DFT results

formula & space group & system & method & remark & result \\
\hline
perovskite YGaO3 & Pnma & Mg on Y's site, in the growth that favours it most & r2SCAN with HSE06 band edges & - & formation energy (charge +2, Fermi level at VBM) 1.28 eV; formation energy (charge 0, Fermi level at VBM) 2.37 eV; formation energy (charge -1, Fermi level at VBM) 3.42 eV \\
SrBiO$_{2}$Br & Cmcm, No. 63 & antisite Br on the O sublattice, growth conditions most conducive to defect formation & r2SCAN with HSE06 band edges & further charges may be stable & formation energy (charge +1, Fermi level at VBM) 0.41 eV; formation energy (charge 0, Fermi level at VBM) 3.39 eV; formation energy (charge -1, Fermi level at VBM) 6.54 eV \\